Relaxed structures from a DFT study of interstitial B at the 30° Shockley partial in Ge (Fd-3m)

They can include metastable forms and reference structures, such as a clean host or a free molecule. Learned potentials proposed many of the starting structures, and made any amorphous part.

The defect in the perfect supercell (BGe576, charge +1), relaxed in r2SCAN:
577
Lattice="20.8635 -19.6703 0 20.8635 19.6703 0 0 0 16.0607" pbc="T T T"
Ge 20.86 -17.215 -0.001
Ge 23.179 -16.395 -0.001
Ge 16.231 -13.928 -0.001
Ge 23.179 -13.937 -0.001
Ge 18.548 -13.112 -0.001
Ge 25.498 -13.118 0
Ge 11.593 -10.652 0
Ge 18.547 -10.654 -0.001
Ge 25.497 -10.66 -0.001
Ge 13.911 -9.833 0
Ge 20.864 -9.835 0
Ge 27.817 -9.844 0.003
Ge 13.91 -7.375 0
Ge 20.862 -7.376 0
Ge 27.802 -7.386 0.002
Ge 9.274 -6.556 0
Ge 16.228 -6.556 0
Ge 23.18 -6.556 0.001
Ge 30.126 -6.576 0.023
Ge 9.272 -4.098 -0.001
Ge 16.227 -4.098 0
Ge 23.179 -4.098 0.001
Ge 4.633 -3.279 -0.001
Ge 11.59 -3.279 -0.001
Ge 18.545 -3.277 0
Ge 25.495 -3.272 0.003
Ge 4.635 -0.821 -0.001
Ge 11.591 -0.821 -0.001
Ge 18.545 -0.819 0
Ge 25.497 -0.814 0.001
Ge 6.954 -0.002 -0.001
Ge 13.909 -0.002 0
Ge 20.863 0.002 0
Ge 27.812 0.012 0.004
Ge 6.954 2.456 0
Ge 13.911 2.455 0
Ge 20.864 2.46 0
Ge 27.818 2.469 0.001
Ge 34.782 2.475 0
Ge 9.273 3.274 -0.001
Ge 16.227 3.279 0
Ge 23.181 3.281 0
Ge 30.137 3.283 0.002
Ge 37.098 3.284 -0.001
Ge 9.274 5.733 0.001
Ge 16.23 5.738 0
Ge 23.183 5.739 0
Ge 30.139 5.742 0.001
Ge 11.597 6.538 0.005
Ge 18.547 6.557 -0.001
Ge 25.5 6.56 0
Ge 32.456 6.561 0.001
Ge 11.605 8.993 0.017
Ge 18.55 9.014 0
Ge 25.502 9.018 -0.001
Ge 20.867 9.836 -0.001
Ge 27.82 9.836 0
Ge 13.938 12.314 0.025
Ge 20.866 12.293 -0.001
Ge 27.82 12.294 -0.001
Ge 16.253 13.12 0.012
Ge 23.183 13.115 -0.002
Ge 23.177 15.572 -0.002
Ge 30.148 -4.056 0.062
Ge 19.706 -16.392 2.007
Ge 19.705 -13.933 2.007
Ge 26.657 -13.937 2.007
Ge 15.071 -13.113 2.007
Ge 22.023 -13.114 2.007
Ge 15.069 -10.654 2.007
Ge 22.023 -10.656 2.007
Ge 28.977 -10.662 2.01
Ge 10.433 -9.833 2.008
Ge 17.388 -9.835 2.007
Ge 24.341 -9.836 2.008
Ge 10.433 -7.375 2.007
Ge 17.387 -7.377 2.007
Ge 24.337 -7.378 2.008
Ge 31.3 -7.389 2.023
Ge 12.751 -6.556 2.007
Ge 19.704 -6.556 2.008
Ge 26.656 -6.558 2.013
Ge 33.616 -6.565 2.021
Ge 5.794 -4.099 2.006
Ge 12.749 -4.098 2.007
Ge 19.703 -4.097 2.008
Ge 26.654 -4.1 2.007
Ge 33.656 -4.113 2.016
Ge 8.113 -3.279 2.007
Ge 15.068 -3.279 2.007
Ge 22.021 -3.276 2.009
Ge 35.961 -3.279 2.015
Ge 1.155 -0.821 2.005
Ge 8.113 -0.821 2.007
Ge 15.068 -0.821 2.007
Ge 22.021 -0.818 2.008
Ge 28.974 -0.791 2.017
Ge 35.934 -0.819 2.007
Ge 3.474 -0.002 2.006
Ge 10.431 -0.002 2.007
Ge 17.386 0.001 2.007
Ge 24.338 0.004 2.009
Ge 31.305 -0.014 2.005
Ge 38.251 0.001 2.007
Ge 3.475 2.456 2.006
Ge 10.432 2.456 2.007
Ge 17.387 2.459 2.007
Ge 24.34 2.463 2.008
Ge 31.304 2.452 2
Ge 38.252 2.46 2.008
Ge 5.794 3.275 2.007
Ge 12.752 3.271 2.009
Ge 19.705 3.279 2.007
Ge 26.657 3.285 2.009
Ge 33.617 3.282 2.008
Ge 12.756 5.727 2.013
Ge 19.707 5.737 2.007
Ge 26.66 5.743 2.008
Ge 33.615 5.74 2.008
Ge 8.113 6.55 2.008
Ge 15.068 6.563 2.003
Ge 22.024 6.558 2.007
Ge 28.978 6.559 2.008
Ge 15.069 9.027 2.002
Ge 22.026 9.016 2.007
Ge 28.979 9.017 2.008
Ge 10.432 9.823 2.012
Ge 17.391 9.835 2.007
Ge 24.342 9.838 2.007
Ge 17.403 12.291 2.016
Ge 24.342 12.295 2.006
Ge 19.714 13.116 2.009
Ge 26.66 13.113 2.007
Ge 19.681 15.573 1.992
Ge 22.006 16.392 1.999
Ge 28.96 -3.24 2.072
Ge 20.865 -17.211 4.015
Ge 23.182 -16.392 4.015
Ge 16.229 -13.931 4.015
Ge 23.182 -13.934 4.015
Ge 18.547 -13.112 4.015
Ge 25.5 -13.116 4.015
Ge 11.593 -10.653 4.015
Ge 18.546 -10.654 4.015
Ge 25.499 -10.657 4.015
Ge 13.911 -9.834 4.015
Ge 20.864 -9.835 4.015
Ge 27.817 -9.839 4.016
Ge 13.91 -7.376 4.015
Ge 20.863 -7.376 4.015
Ge 27.817 -7.381 4.018
Ge 9.274 -6.556 4.015
Ge 16.228 -6.557 4.015
Ge 23.18 -6.556 4.016
Ge 30.134 -6.56 4.021
Ge 9.27 -4.098 4.016
Ge 16.227 -4.099 4.015
Ge 23.18 -4.098 4.015
Ge 30.146 -4.101 4.033
Ge 37.106 -4.1 4.024
Ge 4.63 -3.279 4.011
Ge 11.589 -3.279 4.015
Ge 18.545 -3.276 4.016
Ge 25.499 -3.274 4.018
Ge 32.457 -3.27 4.007
Ge 4.634 -0.821 4.014
Ge 11.59 -0.821 4.015
Ge 18.545 -0.818 4.015
Ge 25.499 -0.816 4.015
Ge 32.464 -0.815 4.018
Ge 39.411 -0.818 4.015
Ge 0.002 0.001 4.014
Ge 6.953 -0.002 4.014
Ge 13.909 -0.003 4.015
Ge 20.863 0.002 4.015
Ge 27.813 0.017 4.024
Ge 34.78 0.005 4.016
Ge 6.953 2.456 4.014
Ge 13.911 2.454 4.016
Ge 20.864 2.46 4.015
Ge 27.818 2.472 4.018
Ge 34.777 2.463 4.015
Ge 9.272 3.274 4.015
Ge 16.227 3.281 4.013
Ge 23.181 3.281 4.016
Ge 30.141 3.274 4.011
Ge 37.094 3.281 4.015
Ge 9.273 5.732 4.016
Ge 16.228 5.741 4.012
Ge 23.183 5.74 4.015
Ge 30.141 5.735 4.012
Ge 11.592 6.549 4.016
Ge 18.547 6.556 4.014
Ge 25.5 6.562 4.015
Ge 32.457 6.559 4.015
Ge 11.596 9.008 4.018
Ge 18.549 9.014 4.014
Ge 25.501 9.019 4.015
Ge 13.912 9.831 4.017
Ge 20.866 9.836 4.014
Ge 27.82 9.835 4.016
Ge 13.92 12.288 4.023
Ge 20.87 12.294 4.016
Ge 27.82 12.294 4.015
Ge 16.236 13.113 4.017
Ge 23.186 13.115 4.015
Ge 23.174 15.573 4.008
Ge 18.555 16.394 4.018
Ge 19.707 -16.391 6.022
Ge 19.706 -13.932 6.022
Ge 26.659 -13.936 6.022
Ge 15.071 -13.112 6.023
Ge 22.023 -13.114 6.022
Ge 15.07 -10.653 6.022
Ge 22.023 -10.655 6.022
Ge 28.978 -10.66 6.022
Ge 10.434 -9.834 6.022
Ge 17.388 -9.834 6.023
Ge 24.34 -9.836 6.022
Ge 10.433 -7.376 6.022
Ge 17.387 -7.376 6.022
Ge 24.339 -7.378 6.023
Ge 31.301 -7.382 6.022
Ge 12.751 -6.557 6.022
Ge 19.704 -6.556 6.023
Ge 26.656 -6.557 6.022
Ge 33.616 -6.557 6.022
Ge 5.787 -4.098 6.022
Ge 12.749 -4.098 6.022
Ge 19.704 -4.097 6.023
Ge 26.66 -4.099 6.023
Ge 33.623 -4.1 6.022
Ge 8.108 -3.279 6.022
Ge 15.068 -3.28 6.022
Ge 22.022 -3.276 6.023
Ge 28.975 -3.271 6.023
Ge 35.938 -3.275 6.022
Ge 1.159 -0.819 6.022
Ge 8.111 -0.821 6.022
Ge 15.069 -0.822 6.022
Ge 22.022 -0.818 6.023
Ge 28.979 -0.813 6.023
Ge 35.938 -0.817 6.023
Ge 3.477 0 6.022
Ge 10.43 -0.003 6.022
Ge 17.385 0.003 6.022
Ge 24.339 0.004 6.023
Ge 31.297 0.003 6.023
Ge 38.255 0.003 6.022
Ge 3.477 2.458 6.022
Ge 10.431 2.455 6.022
Ge 17.386 2.463 6.022
Ge 24.341 2.462 6.023
Ge 31.3 2.461 6.023
Ge 38.252 2.461 6.022
Ge 5.795 3.276 6.022
Ge 12.75 3.273 6.022
Ge 19.705 3.279 6.022
Ge 26.656 3.29 6.023
Ge 33.617 3.281 6.023
Ge 12.753 5.731 6.022
Ge 19.706 5.737 6.022
Ge 26.659 5.746 6.022
Ge 33.616 5.739 6.023
Ge 8.113 6.552 6.022
Ge 15.069 6.554 6.022
Ge 22.023 6.559 6.022
Ge 28.981 6.553 6.023
Ge 15.075 9.011 6.022
Ge 22.024 9.017 6.022
Ge 28.981 9.013 6.022
Ge 10.432 9.829 6.022
Ge 17.391 9.832 6.022
Ge 24.341 9.838 6.022
Ge 17.394 12.29 6.022
Ge 24.344 12.296 6.022
Ge 19.71 13.114 6.022
Ge 26.661 13.114 6.022
Ge 19.714 15.572 6.022
Ge 22.028 16.393 6.022
Ge 20.865 -17.211 8.03
Ge 23.183 -16.392 8.03
Ge 16.229 -13.931 8.03
Ge 23.182 -13.934 8.03
Ge 18.547 -13.112 8.03
Ge 25.5 -13.116 8.03
Ge 11.593 -10.653 8.03
Ge 18.546 -10.654 8.03
Ge 25.499 -10.657 8.03
Ge 13.911 -9.834 8.03
Ge 20.864 -9.835 8.03
Ge 27.817 -9.839 8.028
Ge 13.91 -7.376 8.03
Ge 20.863 -7.376 8.03
Ge 27.817 -7.381 8.027
Ge 9.274 -6.556 8.03
Ge 16.228 -6.557 8.03
Ge 23.18 -6.556 8.029
Ge 30.134 -6.56 8.023
Ge 9.27 -4.098 8.029
Ge 16.227 -4.099 8.03
Ge 23.181 -4.098 8.03
Ge 30.146 -4.101 8.012
Ge 37.106 -4.1 8.021
Ge 4.63 -3.279 8.034
Ge 11.589 -3.279 8.029
Ge 18.544 -3.277 8.03
Ge 25.499 -3.274 8.028
Ge 32.458 -3.27 8.039
Ge 4.634 -0.821 8.031
Ge 11.59 -0.821 8.03
Ge 18.545 -0.818 8.03
Ge 25.499 -0.816 8.03
Ge 32.464 -0.815 8.028
Ge 39.411 -0.818 8.03
Ge 0.002 0.001 8.03
Ge 6.953 -0.002 8.03
Ge 13.909 -0.004 8.029
Ge 20.863 0.002 8.03
Ge 27.813 0.017 8.022
Ge 34.78 0.004 8.03
Ge 6.953 2.456 8.03
Ge 13.911 2.454 8.028
Ge 20.864 2.46 8.03
Ge 27.818 2.472 8.027
Ge 34.777 2.463 8.03
Ge 9.272 3.274 8.03
Ge 16.226 3.281 8.032
Ge 23.181 3.281 8.03
Ge 30.142 3.274 8.034
Ge 37.094 3.281 8.03
Ge 9.273 5.732 8.029
Ge 16.229 5.741 8.032
Ge 23.183 5.74 8.03
Ge 30.141 5.735 8.033
Ge 11.592 6.549 8.028
Ge 18.548 6.556 8.03
Ge 25.5 6.562 8.03
Ge 32.457 6.559 8.03
Ge 11.596 9.007 8.026
Ge 18.549 9.013 8.03
Ge 25.501 9.019 8.03
Ge 13.912 9.831 8.028
Ge 20.866 9.836 8.031
Ge 27.82 9.835 8.029
Ge 13.92 12.288 8.021
Ge 20.87 12.294 8.028
Ge 27.82 12.294 8.03
Ge 16.236 13.113 8.028
Ge 23.185 13.115 8.03
Ge 23.174 15.573 8.037
Ge 18.555 16.394 8.027
Ge 19.706 -16.392 10.037
Ge 19.705 -13.933 10.038
Ge 26.657 -13.937 10.037
Ge 15.07 -13.113 10.038
Ge 22.023 -13.114 10.037
Ge 15.069 -10.654 10.038
Ge 22.023 -10.655 10.038
Ge 28.977 -10.662 10.034
Ge 10.433 -9.833 10.037
Ge 17.388 -9.835 10.038
Ge 24.341 -9.836 10.037
Ge 10.433 -7.375 10.037
Ge 17.387 -7.377 10.038
Ge 24.337 -7.378 10.037
Ge 31.3 -7.39 10.021
Ge 12.751 -6.556 10.037
Ge 19.704 -6.556 10.037
Ge 26.657 -6.558 10.032
Ge 33.617 -6.565 10.024
Ge 5.794 -4.099 10.038
Ge 12.749 -4.098 10.037
Ge 19.703 -4.097 10.037
Ge 26.655 -4.1 10.039
Ge 33.656 -4.113 10.03
Ge 8.112 -3.279 10.038
Ge 15.068 -3.279 10.037
Ge 22.021 -3.276 10.037
Ge 35.961 -3.279 10.031
Ge 28.961 -3.24 9.975
Ge 1.155 -0.821 10.04
Ge 8.113 -0.821 10.037
Ge 15.068 -0.821 10.037
Ge 22.021 -0.818 10.037
Ge 28.975 -0.791 10.029
Ge 35.934 -0.819 10.038
Ge 3.475 -0.002 10.039
Ge 10.431 -0.002 10.037
Ge 17.386 0.001 10.037
Ge 24.338 0.004 10.037
Ge 31.305 -0.015 10.041
Ge 38.252 0.001 10.038
Ge 3.475 2.456 10.038
Ge 10.432 2.456 10.037
Ge 17.387 2.459 10.037
Ge 24.34 2.463 10.037
Ge 31.304 2.451 10.046
Ge 38.252 2.46 10.037
Ge 5.794 3.275 10.038
Ge 12.752 3.27 10.035
Ge 19.705 3.279 10.038
Ge 26.657 3.285 10.036
Ge 33.617 3.282 10.037
Ge 12.756 5.727 10.032
Ge 19.707 5.737 10.038
Ge 26.66 5.743 10.037
Ge 33.615 5.74 10.037
Ge 8.113 6.55 10.036
Ge 15.068 6.563 10.041
Ge 22.024 6.558 10.038
Ge 28.979 6.559 10.037
Ge 15.069 9.026 10.042
Ge 22.026 9.016 10.037
Ge 28.979 9.017 10.037
Ge 10.433 9.822 10.032
Ge 17.391 9.834 10.038
Ge 24.342 9.837 10.038
Ge 17.403 12.291 10.028
Ge 24.342 12.295 10.038
Ge 19.714 13.116 10.036
Ge 26.66 13.113 10.038
Ge 22.006 16.392 10.046
Ge 19.681 15.573 10.052
Ge 20.86 -17.215 12.046
Ge 23.179 -16.395 12.046
Ge 16.231 -13.929 12.046
Ge 23.18 -13.937 12.045
Ge 18.548 -13.112 12.046
Ge 25.498 -13.118 12.045
Ge 11.593 -10.652 12.045
Ge 18.547 -10.654 12.046
Ge 25.497 -10.66 12.046
Ge 13.911 -9.833 12.045
Ge 20.864 -9.835 12.045
Ge 27.818 -9.844 12.042
Ge 13.91 -7.375 12.045
Ge 20.862 -7.376 12.045
Ge 27.802 -7.386 12.043
Ge 9.274 -6.556 12.045
Ge 16.228 -6.556 12.045
Ge 23.18 -6.557 12.045
Ge 30.126 -6.577 12.022
Ge 9.272 -4.098 12.045
Ge 16.227 -4.098 12.045
Ge 23.179 -4.098 12.044
Ge 30.148 -4.056 11.985
Ge 4.633 -3.279 12.045
Ge 11.59 -3.279 12.045
Ge 18.545 -3.277 12.045
Ge 25.495 -3.272 12.042
Ge 4.635 -0.821 12.045
Ge 11.591 -0.821 12.045
Ge 18.545 -0.819 12.045
Ge 25.497 -0.814 12.045
Ge 39.403 -0.823 12.047
Ge 6.954 -0.002 12.045
Ge 13.909 -0.003 12.045
Ge 20.863 0.002 12.045
Ge 27.812 0.012 12.042
Ge 6.954 2.456 12.045
Ge 13.911 2.455 12.044
Ge 20.864 2.46 12.045
Ge 27.818 2.469 12.044
Ge 34.781 2.475 12.045
Ge 9.273 3.274 12.045
Ge 16.227 3.278 12.045
Ge 23.181 3.281 12.045
Ge 30.137 3.283 12.044
Ge 37.098 3.284 12.046
Ge 9.274 5.732 12.043
Ge 16.23 5.737 12.045
Ge 23.183 5.739 12.045
Ge 30.139 5.742 12.044
Ge 11.597 6.538 12.039
Ge 18.547 6.556 12.045
Ge 25.5 6.56 12.045
Ge 32.456 6.561 12.044
Ge 11.605 8.993 12.028
Ge 18.55 9.014 12.045
Ge 25.502 9.018 12.045
Ge 20.867 9.836 12.045
Ge 27.82 9.836 12.045
Ge 13.938 12.313 12.02
Ge 20.866 12.293 12.046
Ge 27.82 12.294 12.045
Ge 16.253 13.12 12.033
Ge 23.183 13.115 12.046
Ge 23.177 15.572 12.046
Ge 20.859 19.668 12.047
Ge 37.038 -4.097 12.08
Ge 32.646 -3.26 12.122
Ge 32.481 -0.794 12.068
Ge 34.793 0.021 12.05
Ge 13.909 9.845 12.059
Ge 18.508 16.391 12.066
Ge 19.693 -16.407 14.053
Ge 19.698 -13.944 14.053
Ge 26.658 -13.937 14.053
Ge 15.071 -13.11 14.053
Ge 22.018 -13.121 14.053
Ge 15.07 -10.652 14.053
Ge 22.019 -10.66 14.053
Ge 28.972 -10.66 14.053
Ge 10.433 -9.834 14.053
Ge 17.388 -9.834 14.053
Ge 24.338 -9.84 14.053
Ge 10.433 -7.375 14.053
Ge 17.387 -7.376 14.053
Ge 24.334 -7.381 14.053
Ge 31.345 -7.439 14.053
Ge 12.751 -6.556 14.053
Ge 19.704 -6.556 14.053
Ge 26.652 -6.56 14.053
Ge 33.76 -6.412 14.052
Ge 31.655 -4.791 14.055
Ge 5.793 -4.099 14.053
Ge 12.75 -4.098 14.053
Ge 19.704 -4.097 14.053
Ge 26.64 -4.102 14.053
B 33.691 -4.073 14.053
Ge 35.712 -3.356 14.053
Ge 8.112 -3.279 14.053
Ge 15.068 -3.279 14.053
Ge 22.022 -3.276 14.053
Ge 28.952 -3.256 14.054
Ge 35.898 -0.873 14.053
Ge 1.157 -0.821 14.053
Ge 8.113 -0.821 14.053
Ge 15.069 -0.821 14.053
Ge 22.021 -0.818 14.053
Ge 28.97 -0.799 14.053
Ge 3.476 -0.002 14.053
Ge 10.431 -0.002 14.053
Ge 17.386 0.001 14.053
Ge 24.338 0.004 14.053
Ge 31.289 0.016 14.053
Ge 38.224 -0.034 14.053
Ge 38.235 2.436 14.053
Ge 3.476 2.456 14.053
Ge 10.432 2.456 14.053
Ge 17.387 2.46 14.053
Ge 24.34 2.462 14.053
Ge 31.297 2.474 14.053
Ge 5.795 3.275 14.053
Ge 12.751 3.272 14.053
Ge 19.705 3.279 14.053
Ge 26.657 3.284 14.053
Ge 33.618 3.286 14.053
Ge 12.754 5.73 14.053
Ge 19.707 5.737 14.053
Ge 26.66 5.742 14.053
Ge 33.615 5.744 14.053
Ge 8.115 6.55 14.053
Ge 15.069 6.554 14.053
Ge 22.024 6.558 14.053
Ge 28.979 6.558 14.053
Ge 15.077 9.014 14.053
Ge 22.025 9.016 14.053
Ge 28.979 9.017 14.053
Ge 10.455 9.757 14.053
Ge 17.393 9.835 14.053
Ge 24.342 9.837 14.053
Ge 17.389 12.293 14.053
Ge 24.343 12.294 14.053
Ge 19.706 13.114 14.053
Ge 26.66 13.113 14.053
Ge 19.697 15.572 14.053
Ge 22.017 16.392 14.053
Ge 37.038 -4.097 16.026
Ge 32.644 -3.258 15.988
Ge 32.48 -0.792 16.039
Ge 13.909 9.845 16.046
Ge 18.507 16.391 16.039
Ge 39.403 -0.823 16.058
Ge 34.793 0.021 16.056
Ge 20.859 19.668 16.059
